Calculated properties

LAK + Boltzmann transport with a constant mean free path gives YVB4 (Pbam, #55) (r2SCAN-relaxed structure, c < a < b) (remark: the same calculation in r2SCAN missed its lab check; so anisotropic that a polycrystal's value can lie far from the mean) an ordinary RH at 295 K (H ∥ a, low-field limit, negative if electron-like) of -24.9 ×10⁻¹⁰ m³/C, a low-field Hall coefficient R0 for H ∥ b at T = 295 K of -19.9 ×10⁻¹⁰ m³/C, an ordinary Hall resistivity per unit field ρH/B at 295 K for weak B along c (negative for electron-like conduction) of 18.2 ×10⁻¹⁰ m³/C and an ordinary RH at 295 K (low-field limit, directional average, negative if electron-like) of -8.87 ×10⁻¹⁰ m³/C.

PBE0-D3(BJ)//ωB97X-D3(BJ) gives the polar dissociation of an isolated CBrI molecule to CBr⁺ and I⁻ by electron impact (remark: not checked against measurements) a 0 K thermochemical limit for the reaction of 8.04 eV.

rev-vdW-DF2//r2SCAN+rVV10 predicts that the etch step (*Ge)2(*GeH)SiH + HCl(g) → (*Ge)(*GeH)SiHCl + *GeH (HCl breaking the Si-Ge back bond; Ge in place of three of the site's Si neighbours) on Si(100)-(2×1) slab fully H-capped at the dimers, one H per dimer atom (cell area 1.18 nm²) (remark: not checked against measurements) has an adsorption energy of the unreacted molecule (negative = exothermic) of -0.17 eV and a reaction energy relative to the separated reactants, at the most favorable site found of -0.09 eV.

r2SCAN+rVV10 on rev-vdW-DF2 geometries gives an ordered monolayer of the thiol C2H6S (R-SH → RS* + H*, R = ethyl, H* on a surface anion) on bare (-111) surface of the monoclinic polymorph of HfO2 (4.58 molecules per square nanometre, with 2 in the computational cell) (remark: not checked against measurements; protons moved, so the layer isn't quite the equation's product) a per-molecule reaction energy ΔEr (from the uncoated surface and gaseous reactant, ΔEr < 0 favorable) of -1.45 eV.

optB86b-vdW on r2SCAN geometries predicts that vacancy-assisted Ti migration in Al3Sc (Pm-3m, #221) (occupying the Al lattice site, associated with a missing Al atom) (remark: the same calculation in r2SCAN missed its lab check; an upper bound) has a Q at fixed vacancy concentration of 1.09 eV.

LC-ωPBE-D3(BJ)/SMD//B3LYP-D4 with no outer waters predicts that the reaction of [B(OH)4]⁻ with C2H4O2 in water to give [B(C2H3O2)(OH)3]⁻ and H2O (ligand, in any protonation state: acetate) (remark: not checked against measurements, and ωB97M-V/SMD's mean absolute error on binding constants is 8.1 log units) has a decadic logarithm of Keq at 25 °C of 3.0.

optB88-vdW//rev-vdW-DF2 gives the reaction W(CH2)(CH3)* → W(CH3)* + CH2* on W(110) (remark: the same calculation in rev-vdW-DF2 missed its lab check) an Ea from the adsorbed reactant of 0.51 eV.

r²SCAN gives the inversion domain boundary of the type IDB* on (10-10) in CdS (P63mc) (under 2% tensile biaxial strain in the plane) (remark: not checked against measurements) a fault energy per unit area of 82.2 mJ/m².

HSE06 on r2SCAN geometries predicts that a Zn atom (neighbours O at 1.93, 1.95, 1.98 and 2.11 Å; H at 2.21 Å; nearest metal Ga at 2.98 Å; 2.21 Å from the defect) at interstitial H (charge 0; as H on metal; nearest metals Zn at 1.8 Å, Zn at 1.9 Å, Zn at 2.2 Å, Zn at 2.6 Å and Zn at 2.8 Å) in gallium zinc oxide (amorphous, 1 Ga per 1 Zn) (remark: a learned potential made the glass; the structure isn't a minimum in HSE06; this form is never the stable one in HSE06) has a s-like net spin within the atom's PAW radius of -0.005 electrons, a p-electron spin moment of the atom within its PAW sphere of -0.004 electrons and a nd↑ − nd↓ in the atom's PAW sphere of 0.012 electrons.

r²SCAN predicts that C-substituted Pca2₁ Hf0.5Zr0.5O2, 6.25% of cation sites (fully relaxed, one Hf15Zr15C2O64 special quasirandom structure (SQS), single-domain, x_1 along the long axis and x_3 along P, with P referenced to fluorite) (remark: not checked against measurements) has a second-order elastic constant C44 of 77 GPa, a second-order elastic constant C55 of 73 GPa and a second-order elastic constant C66 of 105 GPa.

HSE06 (partly with r2SCAN force constants) + T-matrix and Boltzmann transport gives a Si interstitial defect in cubic BAs ([defect] = 1×10²⁰ cm⁻³, q = +2, ignoring scattering from mobile carriers) (remark: the same calculation in r2SCAN missed its lab check on dopants that give free carriers; from a small supercell, whose images affect the defect strongly) a lattice thermal conductivity suppression (1 − κL/κL,0) at 300 K of 91 % and an increase in thermal resistivity at 300 K of 6.4 m K/kW.

r2SCAN+rVV10 gives one triplet O2 molecule in hydrogenated a-C containing 36 atom % H (C96H54 supercell) (at the barrier top, within the 17-membered carbon ring at a single cell's bottleneck, centred 1.63 Å from the nearest atom of the undeformed glass, tightest contact 1.96 Å from O to H) (remark: the glass is a bond-switching model; the search can miss sites where the gas takes an electron or reacts; a lower path may be missing) a total Bader charge of the molecule of -0.26 e, a fraction of the gas-phase spin moment remaining localized on the molecule of 0.86, a molecular bond length of 1.250 Å, a max. glass-atom displacement of 0.64 Å and a ΔE_strain of the amorphous host of 0.56 eV.

scalar-relativistic r2SCAN predicts that a neutral N atom interacting with a neutral Ni atom in vacuum (lowest-energy state found, with respect to the isolated atoms) (remark: not checked against measurements) has an interatomic potential energy U(r) at r = 0.9 Å of 32.78 eV, an interatomic potential energy U(r) at r = 1 Å of 17.57 eV, an interatomic potential energy U(r) at r = 1.1 Å of 8.296 eV, an interatomic potential energy U(r) at r = 1.2 Å of 2.745 eV, an interatomic potential energy U(r) at r = 1.3 Å of -0.398 eV and an interatomic potential energy U(r) at r = 1.4 Å of -2.010 eV.

HSE06 on r2SCAN geometries predicts that an O atom (bonded to 1 Ga and 2 Zn; 3.13 Å from the defect) at interstitial H (charge -1; as H on metal; nearest metals Zn at 1.6 Å, Zn at 1.6 Å, Zn at 2.6 Å, Zn at 2.8 Å and Zn at 3.5 Å) in amorphous Ga-Zn oxide (Ga:Zn = 1:2) (remark: such values missed their lab check; a learned potential made the glass; usually not the lowest form at this charge; includes a lasting rearrangement of the glass) has a nuclear quadrupole coupling constant C_Q of ¹⁷O of 5.02 MHz.

rev-vdW-DF2//r2SCAN+rVV10 predicts that the reaction GeH4(g) + Cl* → H* + GeH3Cl(g) (exchange with a surface group; the two bonds swap partners) at a surface Ge atom on Cl-terminated Ge(110) (surface supercell of 1.36 nm²) (remark: not checked against measurements; includes a rearrangement after desorption; includes the strain of a crowded layer) has an overall kinetic barrier for reaction and desorption (largest cumulative climb between any state and a later one) of 1.75 eV.

RPBE//rev-vdW-DF2 predicts that BH3* dissociation to BH2* + H* on F/Ir(111) with 7.8 F atoms/nm² (A = 1.03 nm²) (remark: any barrier to entering the layer is left out; no saddle was found on the path) has a peak energy of the proposed reaction pathway with respect to the gaseous reactant of -1.91 eV.

HSE06 on r2SCAN geometries gives an In atom (bonded to 6 O; 2.69 Å from the defect) at interstitial H (charge -1; as a hydroxyl; nearest metals In at 2.7 Å, In at 2.7 Å, Ga at 2.9 Å, In at 3.0 Å and In at 3.0 Å) in amorphous In-Ga oxide (In:Ga = 1:1) (remark: such values missed their lab check, which had only other elements; a learned potential made the glass; metals trap two of the electrons, and in HSE06 such forms are almost never as stable as charge +1) a C_Q(¹¹⁵In) of -142 MHz.

scalar-relativistic r2SCAN gives a neutral Kr atom interacting with a neutral Nb atom in vacuum (pair potential normalized to the Coulomb repulsion of the bare nuclei, lowest electronic state obtained) (remark: not checked against measurements) a ratio of the interatomic potential to the unscreened nuclear Coulomb repulsion at 0.7 Å of 0.0238, a ratio of the interatomic potential to the unscreened nuclear Coulomb repulsion at 0.8 Å of 0.0171, a ratio of the interatomic potential to the unscreened nuclear Coulomb repulsion at 0.9 Å of 0.0126, a ratio of the interatomic potential to the unscreened nuclear Coulomb repulsion at 1 Å of 0.00922, a ratio of the interatomic potential to the unscreened nuclear Coulomb repulsion at 1.1 Å of 0.00678 and a ratio of the interatomic potential to the unscreened nuclear Coulomb repulsion at 1.2 Å of 0.00500.

ωB97M-V//ωB97X-D3(BJ) gives the polar dissociation of an isolated SnBr3I molecule to SnBr2I⁺ and Br⁻ by electron impact (remark: not checked against measurements) a 0 K thermochemical limit for the reaction of 7.69 eV.

HSE06 on r2SCAN geometries gives an O atom (bonded to 3 Ga; 3.75 Å from the defect) at an O vacancy holding two H (charge 0; as two H on metals; the missing O was bonded to 3 Ga; nearest metals Ga at 1.7 Å, Ga at 1.9 Å, Ga at 2.1 Å, Ga at 2.9 Å and Ga at 3.2 Å) in am-Ga2O3 (remark: such values missed their lab check; a learned potential made the glass) a nuclear quadrupole coupling constant C_Q of ¹⁷O of 7.48 MHz.

rev-vdW-DF2 gives the reaction MoH2Cp2(g) + 20 N2O(g) → Mo(s) + 10 CO2(g) + 6 H2(g) + 20 N2(g) (remark: this method missed its lab check, putting depositions too far uphill) an electronic reaction energy ΔEr of -46.00 eV, a free energy of reaction, ΔGr, at 200 °C and a partial pressure of 1 bar for each gas of -57.82 eV, a free energy of reaction, ΔGr, at 300 °C and a partial pressure of 1 bar for each gas of -59.93 eV and a free energy of reaction, ΔGr, at 400 °C and a partial pressure of 1 bar for each gas of -62.08 eV.

ωB97M-V//ωB97X-D3(BJ) predicts that gaseous GeH2(CF3) (name: dihydrido(trifluoromethyl)germanium) (remark: not checked against measurements) has an ionisation energy (vertical) of 9.30 eV, an IP_ad of 8.35 eV, an EA (vertical) of 1.69 eV, an EA_ad of 2.46 eV and an E(neutral) − E(anion) at the anion's equilibrium geometry of 3.07 eV.

r2SCAN + a Boltzmann size-effect model gives NiSi (Pmmn, #59) ((001) top surface, in-plane current perpendicular to [100], single crystal, fully diffuse surfaces, setting with a < b) (remark: not checked against measurements; its bulk resistivity comes from a calculation that missed its lab check) a film resistivity ρ at t = 5 nm, T = 295 K of 23.3 micro-ohm cm, a film resistivity ρ at t = 10 nm, T = 295 K of 17.6 micro-ohm cm and a film resistivity ρ at t = 20 nm, T = 295 K of 14.3 micro-ohm cm.

HSE06 (partly with r2SCAN force constants) + T-matrix and Boltzmann transport predicts that an O interstitial defect in 2H-AlN (direction-averaged, defect charge -2, carrier-phonon scattering not included) (remark: the same calculation in r2SCAN missed its lab check on dopants that give free carriers; the defect's scattering is probably a little low) has a threshold defect concentration (10% decrease in lattice thermal conductivity κ_lat, 300 K) of 3e+18 per cm³ and a threshold defect concentration (50% decrease in lattice thermal conductivity κ_lat, 300 K) of 4.3e+19 per cm³.

HSE06 gives Al on Zn's site next to a vacancy of In in InGaZnO4 (P2/m) (Ga and Zn ordered in rows, charge -1, spin 1/2, on the In site with 6 O at a mean 2.19 Å, about Cs symmetry, nucleus: Ga with 5 O at 1.85 to 2.16 Å, 4.63 Å from the atom with the most spin, mean of 2 alike) (remark: the isotropic part lacks core polarization) a ⁶⁹Ga isotropic hyperfine coupling of -2.86 MHz and an axial hyperfine coupling constant b of ⁶⁹Ga (with A∥ = a + 2b) of 0.25 MHz.

r²SCAN gives HfAl (Cmcm, #63) (remark: not checked against measurements) an unbound Schottky defect formation energy per f.u. of 5.30 eV, an E_f of an antisite pair at infinite separation of 2.68 eV, an E_f(V_Hf + Hf_i) at infinite separation of 7.43 eV and an E_f(V_Al + Al_i) at infinite separation of 5.55 eV.

RPBE on rescaled rev-vdW-DF2 geometries gives interstitial S in the Ru(0001) subsurface (energetically most favourable site 2.15–4.3 Å into the slab, at 1.7 S atoms per square nanometre) (remark: the same calculation in rev-vdW-DF2 missed its lab check on pure metals; metastable, as a structure with a displaced host atom lies lower) a sulfur absorption energy from H2S gas with release of H2 gas (positive = endothermic) of 4.33 eV and an energy referenced to sulfur adsorbed on the surface of 6.47 eV.

ωB97X-D3(BJ) predicts that gaseous InH(OH2)⁻ (doublet, in loosely held pieces, anion of: aquahydridoindium) has an energy of zero-point vibrations of 0.738 eV, a harmonic wavenumber of the lowest-frequency vibration of 71 cm^-1 and a maximum harmonic vibrational wavenumber of 3826 cm^-1.

PBE0-D3(BJ)//ωB97X-D3(BJ) gives dissociative electron attachment to gas-phase SF2 yielding F⁻ and SF (remark: not checked against measurements) a 0 K thermochemical limit for the reaction of 0.52 eV.

PBEsol gives the asymmetric 26.5° grain boundary (7 -12 4)/(-13 -6 2) (Σ19) in fluorite CoSi2 (remark: not checked against measurements) a γGB of 1.06 J/m^2.

RPBE on r2SCAN geometries gives Cu_Zr in a-Ni50Zr50 (mean value over the sites sampled) (remark: the same calculation in r2SCAN missed its lab check; a learned potential made the glass; only 1 site gave a value; sites were chosen for an easy hop of the host's atom) a vacancy-hop activation energy relative to Zr self-diffusion (migration barrier difference minus binding energy) of 0.42 eV.

PBEsol ΔSCF on r2SCAN geometries predicts that a defect pair of a H interstitial defect and a H interstitial defect in α-SnO (P4/nmm, #129) (charge 0, atom: Sn with 4 O at 2.20 Å, 2.3 Å from the defect) (remark: such values missed their lab check, which had only other elements) has a Sn 3d core-level shift (CLS) referenced to the ideal bulk crystal of -0.14 eV.